First-principles data

| Crystal | Symmetry | System | Method | Remark | Result |
|---|---|---|---|---|---|
| In3AlAs4 | P-43m | Ge on As's site, an ordered alloy, with the pure elements as reservoirs | rev-vdW-DF2 with HSE06 band edges | not checked against measurements | formation energy with Fermi level in mid gap 1.31 eV; most stable charge with Fermi level in mid gap -1 e |
| CH₂CHOH/Mo(110) | - | - | detailed balance with unit sticking on RPBE//rev-vdW-DF2 | the same calculation in rev-vdW-DF2 missed its lab check on binding energies | log10 of the desorption rate constant in s⁻¹ (200 °C) 9.3; log10 of the desorption rate constant in s⁻¹ (300 °C) 10.8; log10 of the desorption rate constant in s⁻¹ (400 °C) 11.9 |
| amorphous InGaZnO4 of low density (5.53 g/cm³) | - | Zn atom (neighbours O at 1.92, 1.92, 1.92 and 2.27 Å; nearest metal Ga at 3.09 Å; 2.8 Å from the defect) at interstitial H (charge +1; as a hydroxyl; nearest metals In at 2.6 Å, In at 2.6 Å, Zn at 2.8 Å, Ga at 3.0 Å and Ga at 3.0 Å) | DFT-r2SCAN | not checked against measurements; a learned potential made the glass; without the cell's charged background, about 0.2 eV higher per unit of positive charge; with the core hole its sign may differ | initial-state Zn 1s binding-energy shift (relative to its element's mean in the defect-free film) 0.31 eV; initial-state Zn 1s binding-energy shift (relative to the same atom without the defect) 0.63 eV |
| a-Ga₂O₃ | - | O atom (bonded to 3 Ga; 3.89 Å from the defect) at interstitial H (charge +1; as a hydroxyl; nearest metals Ga at 2.3 Å, Ga at 2.4 Å, Ga at 2.4 Å, Ga at 2.8 Å and Ga at 3.0 Å) | LAK on r2SCAN geometries | such values missed their lab check; a learned potential made the glass | quadrupole coupling C_Q of ¹⁷O 4.62 MHz |
| gaseous SiH2(OiPr) | - | name: dihydrido(isopropoxo)silicon | ωB97X-D3(BJ) | - | highest Hirshfeld spin population on one lone H on the central Si 0.07; Hirshfeld spin population on the isopropoxo ligand 0.12 |
| gas-phase reaction Ni(MeCp)2 + HF → Ni(MeCp)F + MeCpH | - | - | r2SCAN-D4//PBE0-D3(BJ) | not checked against measurements | reaction enthalpy at 298 K 62.1 kJ/mol |
| bare copper(111) | - | tetrakis(dimethylamido)hafnium adsorbed on a full inhibitor layer of diethyl sulfide (bound by Et2S → C4H9S* + ½ H2; 2.7 per nm²), less one molecule per cell,, 1.48 nm² cell, gas at 10 Pa | transition-state theory on rev-vdW-DF2//r2SCAN+rVV10 | not checked against measurements; with estimated vibrations | log10 of the equilibrium fractional coverage by the intact molecule, ignoring reactions (250 °C) -7.9 |
| an isolated pair of neutral Cl and Se atoms | - | lowest electronic state found | scalar-relativistic r2SCAN | - | highest occupied orbital energy (0.5 Å apart) -3.22 eV; highest occupied orbital energy (0.6 Å apart) -3.93 eV; highest occupied orbital energy (0.7 Å apart) -3.36 eV; highest occupied orbital energy (0.8 Å apart) -2.57 eV; highest occupied orbital energy (0.9 Å apart) -2.99 eV; highest occupied orbital energy (1 Å apart) -3.09 eV |
| the reaction CH3CH(CH3)OH* → CH3CH(CH3)O* + H* on Ru(0001) | - | - | optB88-vdW//rev-vdW-DF2 | not checked against measurements | reaction energy (each species adsorbed separately) -0.75 eV |
| the gas-phase reaction MoO2(NMe2)2 → MoO2H(NMe2) + MeN=CH2 | - | - | PBE0-D3(BJ) | - | magnitude of the transition state's imaginary frequency 248 cm-1; C-H distance in the transition state (breaking bond) 1.782 Å; Mo-N distance in the transition state (breaking bond) 2.288 Å; Mo-H distance in the transition state (forming bond) 1.793 Å |
| orthorhombic SrPtIn₄ | Cmcm, no. 63 | r2SCAN structure, axes a < c < b | r2SCAN + SOC | - | product ρλ of resistivity and mean free path (constant mean free path, along a) 14.4 ×10⁻¹⁶ Ω m²; product ρλ of resistivity and mean free path (constant mean free path, along b) 26.1 ×10⁻¹⁶ Ω m²; product ρλ of resistivity and mean free path (constant mean free path, along c) 20.7 ×10⁻¹⁶ Ω m²; product ρλ of resistivity and mean free path (constant mean free path, from the conductivity's mean over directions) 19.2 ×10⁻¹⁶ Ω m² |
| bare W(110) | - | ordered monolayer of the alcohol C4H10O (R-OH → RO* + ½ H2, R = butyl), 4.04 molecules per nm², 2 per cell | rev-vdW-DF2 | this kind of calculation missed its lab check | monolayer thickness (from the uncoated surface's top atom to the molecules', not counting H) 5.6 Å |
| GaAs (F-43m) with Si on 6.25% of the As sites (1.4×10²¹ cm⁻³) | - | periodic array of neutral dopants, at the undoped r2SCAN lattice, no spin-orbit coupling | LAK on r2SCAN geometries | not checked against measurements | Fermi level below the valence band edge 0.316 eV; Fermi level below the conduction band edge 1.722 eV |
| aqueous cleavage of the B-O bond of [B(OH)F2-OSiH3]⁻ (a cluster model of borosilicate glass) by acid hydrolysis with H3O⁺ | - | 3 further explicit waters, etchant at 1 mol/L, dissociative path | ωB97M-V/C-PCM//B3LYP-D4 | this method missed its lab check; no saddle was found, so a constrained structure stands in for it | Gibbs energy of the second transition state relative to the separated reactants (B-O forms, 25 °C) 35.1 kJ/mol |
| gas-phase reaction WO2I → WO2 + I | - | - | a collision-limit estimate on ωB97M-V//PBE0-D3(BJ) with Lindemann falloff | not checked against measurements; spin-contaminated | log10 of an upper bound on the rate constant in s⁻¹ (300 °C, in 100 Pa of N2) -16.2 |
| SiCl₄ on clean In₀.₅Ga₀.₅As(110) | - | coverage 0.69 per nm², intact | r2SCAN+rVV10 | the alloy is an ordered stand-in; at best metastable, as a reacted form is lower in r2SCAN+rVV10 | shortest bond from adsorbate Cl to surface In 3.10 Å; largest change in Si-Cl bond length on adsorption 0.024 Å |
| fluorinated monoclinic HfO2(-111), with 18.3 F per nm² | - | band of the Hf-F stretch of F bonded to Hf (6 modes per cell), 1.3 nm² cell | rev-vdW-DF2 | - | mean length of the stretching bonds 1.900 Å |
| elementary step CH₃CN* + O* → CH₂CN* + OH* on Ni(111) | - | - | harmonic transition-state theory on rev-vdW-DF2 | this method missed its lab check on barriers | log10 of the forward rate constant in s⁻¹ (200 °C, per site at unit coverages) 0.1; log10 of the forward rate constant in s⁻¹ (300 °C, per site at unit coverages) 2.3; log10 of the forward rate constant in s⁻¹ (400 °C, per site at unit coverages) 3.8; log10 of the backward rate constant in s⁻¹ (300 °C, per site at unit coverages) 6.6 |
| Nb substituting for Mo adjacent to V_Te in free-standing monolayer 2H-MoTe₂ | - | - | dielectric-dependent range-separated hybrid r2SCAN | the defect holds the carrier little better than the perfect sheet does; such values missed their lab check | transition level above valence band (-1/-2) 2.03 eV; transition level below conduction band (-1/-2) -0.12 eV; transition level relative to the vacuum level (-1/-2) -3.37 eV |
| organosilicate glass (SiCOH) with CH3/Si = 2/3 (Si₂₇C₁₈O₄₅H₅₄ model) | - | one Ne atom, at one cell's lowest site, centred 3.18 Å from the nearest atom of the undisturbed glass, closest contact Ne to H 3.13 Å | PBE0-D3(BJ) on r2SCAN+rVV10 geometries | not checked against measurements; the glass is a bond-switching model | solution energy (from the free gas, negative if bound) -0.09 eV |
| wet-chemical oxidation of the germanium–silicon bond in Ge(SiH₃)(OH)₂–SiH₃ (SiGe cluster model) by aqueous peracetic acid | - | 3 further explicit waters, etchant at 1 mol/L, multistep oxidation | ωB97M-V/C-PCM//B3LYP-D4 | this method missed its lab check | Gibbs energy of the reactant complex relative to the separated reactants (25 °C) 22.2 kJ/mol; Gibbs energy of the first transition state relative to the separated reactants (Ge-O forms and 3 H transfers, 25 °C) 75.6 kJ/mol; Gibbs energy of the first intermediate relative to the separated reactants (adduct, 25 °C) 22.7 kJ/mol; Gibbs energy of the second transition state relative to the separated reactants (Si-O forms and Ge-O breaks, 25 °C) 79.2 kJ/mol; Gibbs energy of the second intermediate relative to the separated reactants (with the bond whole, 25 °C) 65.0 kJ/mol; Gibbs energy of the third transition state relative to the separated reactants (Ge-O forms, Ge-Si breaks, O-O breaks and 2 H transfers, 25 °C) 73.2 kJ/mol |
| a 5-layer stack of WSe2 in AbA CaC BcB CaC AbA stacking | - | sites lettered from the bottom, anions in capitals | r2SCAN+rVV10 | not checked against measurements | mean electrostatic potential at layer 5's atoms minus layer 4's (from the bottom) -54.7 mV; electron transfer upward from layer 4 to layer 5 1.50 ×10¹² cm⁻² |
| β-silicon nitride | - | nearest-neighbor Hᵢ–V_N pair, charge +1, spin 1/2, on the N site with 3 Si at a mean 1.73 Å, about Cs symmetry, nucleus: N with 3 Si at 1.71 to 1.74 Å, 3.8 Å from the atom with the most spin, mean of 2 alike | r2SCAN on HSE06 geometries | this charge is never the stable one | quadrupole coupling eQVzz/h of ¹⁴N -2.13 MHz; net spin on the atom (in its Voronoi cell) 0.024 electrons |
| α-aluminium oxide | - | nearest-neighbor Hᵢ–C_Al pair, charge -1, spin 1/2, about C1 symmetry, nucleus: Al with 6 O at 1.84 to 2.13 Å, 3.08 Å from the atom with the most spin | r2SCAN on HSE06 geometries | this charge is never the stable one; the isotropic part lacks core polarization | isotropic ²⁷Al hyperfine coupling a 12.5 MHz; axial ²⁷Al hyperfine coupling b (A∥ = a + 2b) 1.42 MHz |
| Gd-doped layered hexagonal Al₀.₇₅Sc₀.₂₅N (16.7% of cation sites, layers held flat) | - | stress-free, one quasi-random Al28Sc12Gd8N48 cell | r2SCAN+rVV10 | - | effective coordination number of Al 4.1; mean bond length of Al 1.978 Å; effective coordination number of Gd 4.8; mean bond length of Gd 2.271 Å; effective coordination number of Sc 4.7; mean bond length of Sc 2.127 Å |
| Ga_Rh substitutional defect 0.5 Å beneath the Si-terminated MnP-type RhSi(011) surface | - | axes b < a < c, Ga relaxes off the site | RPBE on rescaled rev-vdW-DF2 geometries | the same calculation in rev-vdW-DF2 missed its lab check on pure metals | substitution energy (Ga taken from gaseous GaH3 minus 3/2 H2, Rh returned to solid Rh) 0.30 eV |
| one Zn atom on free-standing monolayer h-BN with a four-atom hole (one B and its three neighbours) | - | where it lands, in a periodic sheet of 68 atoms | r2SCAN+rVV10 | - | highest filled level relative to the vacuum (on the atom's side) -5.47 eV; lowest empty level relative to the vacuum (on the atom's side) -2.41 eV |
| short-circuited RhAl/BaTiO₃/RhAl (001) heterostructure with Rh-terminated RhAl and with BaTiO₃ in the tetragonal P4mm phase | - | 17 cation planes thick, ending in TiO2, CsCl-type RhAl strained to fit the film, abrupt single-domain model, at the interface that the polarization points away from | r2SCAN+rVV10 | not checked against measurements; the electrode is strained by up to 5.7% | areal density of contacts from the film's O to the electrode's Rh 12.7 per nm²; shortest length of contacts from the film's O to the electrode's Rh 2.09 Å; mean length of contacts from the film's O to the electrode's Rh 2.09 Å; areal density of contacts from the film's Ti to the electrode's Rh 25.4 per nm²; shortest length of contacts from the film's Ti to the electrode's Rh 2.94 Å; mean length of contacts from the film's Ti to the electrode's Rh 2.94 Å |
| freestanding (110)-oriented monoclinic ZrO₂ (P21/c) thin film with a thickness of 3 cation layers | - | bare | one-shot HSE06 on r2SCAN+rVV10 orbitals and geometries | this method missed its lab check; the k-mesh can miss a band edge | ionisation energy (from the bulk band edge, face with the higher vacuum level) 6.79 eV; ionisation energy (from the bulk band edge, face with the lower vacuum level) 6.69 eV |
| splitting of chemisorbed SiBrI into adsorbed SiI and a bromine adatom on Si-terminated TaSi₂(101̄2) | - | - | optB88-vdW//rev-vdW-DF2 | not checked against measurements | reaction energy (each species adsorbed separately) -0.77 eV |
| gaseous Ge(SMe)4 | - | name: tetrakis(methanethiolato)germane | ωB97M-V without VV10//ωB97X-D3(BJ) | - | dipole moment 0.00 D |
| gas-phase reaction TeHBr → TeH + Br | - | - | a collision-limit estimate on ωB97M-V//PBE0-D3(BJ) | not checked against measurements; spin-orbit coupling is treated only roughly | log10 of an upper bound on the high-pressure rate constant in s⁻¹ (200 °C) -5.8; log10 of an upper bound on the high-pressure rate constant in s⁻¹ (300 °C) -2.1; log10 of an upper bound on the high-pressure rate constant in s⁻¹ (400 °C) 0.4 |